Simulation summary

crystal  space group  system  theory  average outward displacement of the defect's nearest neighbors [Å]  maximum atomic displacement in the host lattice [Å]
LaPd5  P6/mmm  neutral palladium vacancy (8-fold site), supercell size: 36 atoms  GGA-PBEsol  -0.092  0.144
ordered Hf0.25Ti0.25Zr0.5O2  C222  neutral zirconium vacancy, supercell size: 36 atoms  GGA-PBEsol  0.233  0.610
ZnSiPAs  R3m  neutral arsenic-on-phosphorus antisite, supercell size: 28 atoms  DFT-LDA  0.071  0.084
GeSiN2O  P21  neutral oxygen vacancy, supercell size: 30 atoms  GGA-PBEsol  -0.255  0.374
c-BAs  -  neutral arsenic-on-boron antisite, supercell size: 54 atoms  GGA-PBEsol  0.311  0.311
CaGa2GeTe  P63mc  neutral gallium-on-tellurium antisite, supercell size: 30 atoms  GGA-PBE  -0.363  0.363
LiSb  P4/mmm  neutral antimony-on-lithium antisite, supercell size: 32 atoms  r²SCAN  0.082  0.090
CdHgZnTe3  P3m1  neutral tellurium vacancy (next to 1 Cd and 3 Hg), supercell size: 24 atoms  r²SCAN  -0.319  2.678